Q: What does r2SCAN+rVV10 give for non-crystalline Ag₀.₁₉Ge₀.₃Te₀.₅₁ (remark: a learned potential made the glass; its conductivities tend to be high)?
A: The Cahill-Pohl minimum thermal conductivity at 300 K is 0.32 W/(m K), the Cahill-Pohl minimum thermal conductivity at high temperature is 0.33 W/(m K), the longitudinal speed of sound is 2.70 km/s and the transverse speed of sound is 1.42 km/s.

Q: What does r2SCAN+rVV10 give for amorphous Ti92Hf8 oxide (remark: a learned potential made the glass)?
A: The Cahill-Pohl minimum thermal conductivity at 300 K is 1.2 W/(m K), the Cahill-Pohl minimum thermal conductivity at high temperature is 1.4 W/(m K), the longitudinal speed of sound is 6.26 km/s and the transverse speed of sound is 3.19 km/s.

Task: estimate the r2SCAN+rVV10 result for non-crystalline Ta₀.₄₈Hf₀.₂₆Al₀.₁₅Nb₀.₁₁O₂.₂₂ (remark: a learned potential made the glass).
Answer: Cahill-Pohl minimum thermal conductivity at 300 K 0.80 W/(m K), Cahill-Pohl minimum thermal conductivity at high temperature 0.87 W/(m K), longitudinal speed of sound 4.20 km/s and transverse speed of sound 2.30 km/s

Task: estimate the r2SCAN+rVV10 result for non-crystalline ZrYOxNy (Zr:Y = 64:36, O:N = 50:50) (remark: a learned potential made the glass).
Answer: Cahill-Pohl minimum thermal conductivity at 300 K 0.97 W/(m K), Cahill-Pohl minimum thermal conductivity at high temperature 1.1 W/(m K), longitudinal speed of sound 5.70 km/s and transverse speed of sound 3.00 km/s

Task: estimate the r2SCAN+rVV10 result for non-crystalline La₀.₅₉Ta₀.₃₁Zr₀.₀₅Te₀.₀₅O₁.₈₆ (remark: a learned potential made the glass).
Answer: Cahill-Pohl minimum thermal conductivity at 300 K 0.73 W/(m K), Cahill-Pohl minimum thermal conductivity at high temperature 0.79 W/(m K), longitudinal speed of sound 4.31 km/s and transverse speed of sound 2.19 km/s

Task: estimate the r2SCAN+rVV10 result for non-crystalline SiMgOxNy (Si:Mg = 69:31, O:N = 50:50) (remark: a learned potential made the glass).
Answer: Cahill-Pohl minimum thermal conductivity at 300 K 1.4 W/(m K), Cahill-Pohl minimum thermal conductivity at high temperature 1.9 W/(m K), longitudinal speed of sound 8.08 km/s and transverse speed of sound 4.66 km/s

Task: estimate the r2SCAN+rVV10 result for non-crystalline Si₀.₇₄Ba₀.₁₅B₀.₁₁O₁.₇₉₅ (remark: a learned potential made the glass).
Answer: Cahill-Pohl minimum thermal conductivity at 300 K 0.88 W/(m K), Cahill-Pohl minimum thermal conductivity at high temperature 0.97 W/(m K), longitudinal speed of sound 4.94 km/s and transverse speed of sound 2.84 km/s

Task: estimate the r2SCAN+rVV10 result for non-crystalline AlSiOxNy (Al:Si = 62:38, O:N = 50:50) (remark: a learned potential made the glass).
Answer: Cahill-Pohl minimum thermal conductivity at 300 K 1.5 W/(m K), Cahill-Pohl minimum thermal conductivity at high temperature 2.1 W/(m K), longitudinal speed of sound 8.76 km/s and transverse speed of sound 5.03 km/s

Q: What does r2SCAN+rVV10 give for amorphous Hf69Ta31 oxide (remark: a learned potential made the glass)?
A: The Cahill-Pohl minimum thermal conductivity at 300 K is 0.90 W/(m K), the Cahill-Pohl minimum thermal conductivity at high temperature is 0.99 W/(m K), the longitudinal speed of sound is 4.71 km/s and the transverse speed of sound is 2.41 km/s.

Task: estimate the r2SCAN+rVV10 result for non-crystalline Si₀.₆₂Ca₀.₃₈O₁.₆₂ (remark: a learned potential made the glass).
Answer: Cahill-Pohl minimum thermal conductivity at 300 K 1.0 W/(m K), Cahill-Pohl minimum thermal conductivity at high temperature 1.2 W/(m K), longitudinal speed of sound 5.67 km/s and transverse speed of sound 3.20 km/s

Task: estimate the r2SCAN+rVV10 result for non-crystalline SiAlOxNy (Si:Al = 95:5, O:N = 76:24) (remark: a learned potential made the glass).
Answer: Cahill-Pohl minimum thermal conductivity at 300 K 1.2 W/(m K), Cahill-Pohl minimum thermal conductivity at high temperature 1.5 W/(m K), longitudinal speed of sound 7.05 km/s and transverse speed of sound 4.10 km/s

Q: What does r2SCAN+rVV10 give for non-crystalline Ge–Se–S (30 at.% Ge, 20 at.% Se and 50 at.% S) (remark: a learned potential made the glass; its conductivities tend to be high)?
A: The Cahill-Pohl minimum thermal conductivity at 300 K is 0.31 W/(m K), the Cahill-Pohl minimum thermal conductivity at high temperature is 0.31 W/(m K), the longitudinal speed of sound is 2.50 km/s and the transverse speed of sound is 1.37 km/s.

Q: What does r2SCAN+rVV10 give for non-crystalline Si₀.₆₅La₀.₁₈Ti₀.₁₁Zr₀.₀₆O₁.₉₁ (remark: a learned potential made the glass)?
A: The Cahill-Pohl minimum thermal conductivity at 300 K is 0.89 W/(m K), the Cahill-Pohl minimum thermal conductivity at high temperature is 0.99 W/(m K), the longitudinal speed of sound is 4.95 km/s and the transverse speed of sound is 2.74 km/s.

Task: estimate the r2SCAN+rVV10 result for non-crystalline Si₀.₅₆Mg₀.₃₂Y₀.₁₂O₁.₆₂ (remark: a learned potential made the glass).
Answer: Cahill-Pohl minimum thermal conductivity at 300 K 1.1 W/(m K), Cahill-Pohl minimum thermal conductivity at high temperature 1.3 W/(m K), longitudinal speed of sound 6.05 km/s and transverse speed of sound 3.35 km/s

Q: What does r2SCAN+rVV10 give for amorphous Ge17Se83 (remark: a learned potential made the glass; its conductivities tend to be high)?
A: The Cahill-Pohl minimum thermal conductivity at 300 K is 0.23 W/(m K), the Cahill-Pohl minimum thermal conductivity at high temperature is 0.23 W/(m K), the longitudinal speed of sound is 1.98 km/s and the transverse speed of sound is 1.05 km/s.

Q: What does r2SCAN+rVV10 give for non-crystalline Ge₀.₁₆As₀.₁₇Se₀.₆₇ (remark: a learned potential made the glass; its conductivities tend to be high)?
A: The Cahill-Pohl minimum thermal conductivity at 300 K is 0.25 W/(m K), the Cahill-Pohl minimum thermal conductivity at high temperature is 0.25 W/(m K), the longitudinal speed of sound is 2.12 km/s and the transverse speed of sound is 1.12 km/s.